Computed values

crystal; symmetry; functional; remark; result
Pb8S3SeTe4; R-3m; DFT (PBEsol); without LO-TO splitting; highest phonon wavenumber at q = 0 (without LO–TO splitting) 162 cm-1
BaSr3Mg2As4; Cm; DD-r²SCANH; -; calculated smallest direct gap 2.053 eV